DFT results

wurtzite MgSe (P6_3mc) / MGGAC / calculated widest gap near the Fermi level: 4.299 eV / calculated gap between filled and empty levels: 4.299 eV [observed: MgSe (zinc blende, F-43m): band gap 4.05 eV (300 K)]